We ran r²SCAN+rVV10 on amorphous As50S50 (remark: a learned potential made the glass; this method failed its lab check; its conductivities tend to be low) and found that its Allen–Feldman thermal conductivity κAF at T = 100 K is 0.147 W/(m K), its Allen–Feldman thermal conductivity κAF at T = 150 K is 0.161 W/(m K), its Allen–Feldman thermal conductivity κAF at T = 200 K is 0.169 W/(m K), its Allen–Feldman thermal conductivity κAF at T = 250 K is 0.173 W/(m K), its Allen–Feldman thermal conductivity κAF at T = 400 K is 0.178 W/(m K) and its Allen–Feldman thermal conductivity κAF at T = 500 K is 0.180 W/(m K).

When Te-As-Ge glass (30 at.% As and 18 at.% Ge, balance Te) is calculated with r²SCAN+rVV10 (remark: a learned potential made the glass; this method failed its lab check; its conductivities tend to be low), the Allen–Feldman thermal conductivity κAF at T = 600 K is 0.129 W/(m K).

When amorphous Al62Si38 oxynitride with 50% N is calculated with r²SCAN+rVV10 (remark: a learned potential made the glass; this method failed its lab check; its conductivities tend to be low), the Allen–Feldman thermal conductivity κAF at T = 600 K is 1.74 W/(m K).

When zinc magnesium zirconium oxide glass (Mg/(Zn+Mg+Zr) = 0.15, Zr/(Zn+Mg+Zr) = 0.11) is calculated with r²SCAN+rVV10 (remark: a learned potential made the glass; this method failed its lab check; its conductivities tend to be low), the Allen–Feldman thermal conductivity κAF at T = 100 K is 0.468 W/(m K), the Allen–Feldman thermal conductivity κAF at T = 150 K is 0.613 W/(m K), the Allen–Feldman thermal conductivity κAF at T = 200 K is 0.712 W/(m K), the Allen–Feldman thermal conductivity κAF at T = 250 K is 0.779 W/(m K), the Allen–Feldman thermal conductivity κAF at T = 400 K is 0.881 W/(m K) and the Allen–Feldman thermal conductivity κAF at T = 500 K is 0.910 W/(m K).